DFT results

| formula | space group | theory | inverse screening length [Å⁻¹] |
|---|---|---|---|
| Sr3C4Te | C2/m, no. 12 | a fit to the RPA's screening (on r2SCAN's bands) | 1.24 |
| HgC12F23 | P-1, no. 2 | a fit to the RPA's screening (on r2SCAN's bands) | 1.35 |
| WCa2TeO8 | Pnc2, no. 30 | a fit to the RPA's screening (on r2SCAN's bands) | 1.39 |
| CaTh4As6O24 | C2, no. 5 | a fit to the RPA's screening (on r2SCAN's bands) | 1.41 |